formula, space group, case, method, remark, result
Mo, Im-3m, "solute Co on the (110) surface, unreconstructed, with the step along [1-11], on the vicinal (5 4 -1) surface with terraces 11.5 Å wide, one Co per 8.1 Å of step, with Co in place of a top-layer Mo atom in the terrace's middle", r2SCAN+rVV10 on rescaled PBEsol geometries, relaxed with another moment than this method's, atomic magnetic moment of cobalt 1.8 Bohr magnetons
amorphous SiO2 with 4.1 OH per nm², -, "Cl atom (in Cl4Si2; bonded to Si; one of 4 alike) of the adsorbed product of the step O-H* + O-Si(SiCl3)Cl2* → (O)2Si(SiCl3)Cl* + HCl (earlier: Si2Cl6 binds at O-H and loses Cl as HCl; SiCl3 = trichlorosilyl), coverage 0.69 per nm²", PBEsol ΔSCF on r2SCAN+rVV10 geometries, "not checked against measurements; one small patch, and a learned potential made the glass; the surface is metastable, as it has a lower form; the product may have lower forms", Cl 2p3/2 binding energy shift relative to Cl bonded to Si in gas-phase Si2Cl6 -0.75 eV